{"compound": "intermetallic YScPt4Ga2", "space_group": "P-6m2", "method": "r2SCAN", "mean Y Bader volume [Å³]": 14.1, "mean Sc Bader volume [Å³]": 10.5, "mean Pt Bader volume [Å³]": 22.7, "mean Ga Bader volume [Å³]": 13.7}
{"compound": "intermetallic VRh2Cu", "space_group": "P4/mmm", "method": "r2SCAN", "electric field gradient V_zz at Cu [×10²¹ V/m²]": -2.78, "asymmetry parameter η of the Cu EFG tensor": 0.00, "size of the Cu NMR quadrupolar coupling C_Q [MHz]": 14.8, "highest nuclear quadrupole resonance frequency of copper [MHz]": 7.39}